First-principles data

Compound & Symmetry & Case & Theory & Remark & Formation energy with the Fermi level at midgap [eV] \\
\hline
In1 O6 Y3 & R$\bar{3}$ & In self-interstitial (In$_{i}$), optimal growth conditions for forming the defect & r²SCAN with HSE06 band edges & - & 2.85 \\
As1 P1 Rb2 Zn2 & P$\bar{6}$m2 & Cr substituting for Zn (Cr$_{Zn}$), Wyckoff 1c, x = 1/3, y = 2/3, z = 0, under growth conditions that most favour this defect & r²SCAN+rVV10 with HSE06 band edges & further charges may be stable & 0.92 \\
BaBe2Si2O7 & Pmn21 & interstitial O, in the growth that favours it most & r²SCAN with HSE06 band edges & - & 2.62 \\
Bi2 O7 Si2 & C2/m & Si monovacancy (V$_{Si}$), optimal growth conditions for forming the defect & r²SCAN with HSE06 band edges & - & 2.73 \\